PBEsol predicts that LaAlO3 [P3m1] has a volumetric mass density of 5.484 g/cm³, a mean nearest-neighbour distance of 2.046 Å, a lattice constant a of 3.523 Å, a cell parameter along the c axis of 6.025 Å and an average Al-site bond length (4 nearest neighbors) of 1.971 Å. As measured, LaAlO3 (rhombohedral perovskite, R-3c) has a density of 6.51 g/cm³.

MACE-MPA-0 (machine-learned potential) predicts that ordered ZnGe0.5Si0.5N2 [P21, no. 4] has a mean atomic volume of 11.2 Å^3/atom.